Simulation summary

| formula | symmetry | system | method | result |
|---|---|---|---|---|
| Be2InN2Cl | P-6m2 | - | SevenNet-l3i5+D3(BJ) (machine-learned potential) | atomic volume 10.9 Å^3/atom |
| W$_{3}$NbS$_{7}$Se | Pm | -1% uniaxial strain along [100] | PBE+D3(BJ) | atomic volume 17.8 Å^3/atom |
| In4Te2SeS | P3m1 | +0.75% biaxial strain in the (0001) plane | PBE+D3(BJ) | atomic volume 31.4 Å^3/atom |
| alpha-AlTi$_{3}$C$_{2}$ | - | - | LDA | density of states N(E) averaged over approximately E$_{F}$ ± 0.4 eV 0.328 states/eV per atom |